We ran RPBE//r2SCAN+rVV10 on the reaction Al(DME)* + 3 F* → Al vacancy + AlF3(DME)(g) (DME = 1,2-dimethoxyethane) at a top Al atom (originally bonded to 6 F) on 6-coordinate surface site on α-AlF3(01-12) (in-plane supercell area: 1.92 nm2) (remark: not checked against measurements) and found that its desorption energy of the etch product is 2.92 eV.